Simulation summary

With DD-PBE0 on HSE06 geometries, we obtain for the vacancy-vacancy pair (VN–VAl) in AlN (charge -1, spin 1/2, about Cs symmetry, nucleus: Al with 4 N at 1.87 to 1.93 Å, 5.05 Å from the atom with the most spin, mean of 2 alike) a quadrupole coupling eQVzz/h of ²⁷Al of 5.24 MHz and a net spin on the atom (in its Voronoi cell) of 0.004 electrons.
With PBEsol on HSE06 geometries, we obtain for N on O's site next to N on O's site in α-Al2O3 in R-3c (charge -1, spin 1/2, about C1 symmetry, nucleus: Al with 5 O at 1.87 to 1.98 Å and 1 N at 1.99 Å, 4.58 Å from the atom with the most spin) a quadrupole coupling eQVzz/h of ²⁷Al of -2.18 MHz and a net spin on the atom (in its Voronoi cell) of 0.031 electrons.